First-principles data

compound  system  functional  remark  infrared intensity (per cell, field normal to the surface) [km/mol]
(101)-oriented alpha-cristobalite SiO2 with 4.9 Q3 Si-OH surface sites per nm²  band of the bend of OH bonded to Hf and Si (one mode per cell) at the reacting site after the step O-HfCl3* + iPrOH → O-HfCl2(OiPr)* + HCl (earlier: HfCl4 binds at O-H and loses Cl as HCl), supercell cross-section 1.6 nm²  PBEsol  not checked against measurements; another conformer than in r2SCAN+rVV10; the product may have lower forms  100